First-principles data

| formula | system | functional | remark | result |
|---|---|---|---|---|
| SiF3-H Si-H oxidation by H2O2 with NH3, aqueous | nonconcerted oxidation, 3 additional explicit H₂O, 1 M preformed etchant complex | ωB97M-V/SMD//B3LYP-D4 | this method missed its lab check; probably too high, as this functional overestimates saddles with a long O-O bond | electronic energy of the third transition state relative to the separated reactants (H-O forms, Si-H breaks, O-O breaks and H transfer) -10.4 kJ/mol |
| aqueous-phase H3PO4 attack cleaving the Hf–N linkage of the Hf(OH)3-NHHf(OH)3 cluster representing an oxidized hafnium nitride surface | 1 M etchant, 3 more waters treated explicitly, bond from the metal to the incoming group forms first | ωB97M-V/SMD//B3LYP-D4 | this method missed its lab check; no saddle was found, so a constrained structure stands in for it; includes the metal's uptake of water; the metal may hold too few waters; forms with a further bridge, which can be much lower, were left out | relative electronic energy of TS3 (Hf-N scission, separated reactants set to zero) -252.6 kJ mol⁻¹ |
| the aqueous cleavage of the Si-N bond of Si(NH2)(OH)2-NHSiH3 (a cluster model of silicon nitride) by HF with HCl | 3 further explicit waters, etchant at 1 mol/L, its parts already together, associative path | ωB97M-V/SMD//B3LYP-D4 | this method missed its lab check; no saddle was found, so a constrained structure stands in for it | relative electronic energy of TS3 (Si-N scission, separated reactants set to zero) -127.3 kJ mol⁻¹ |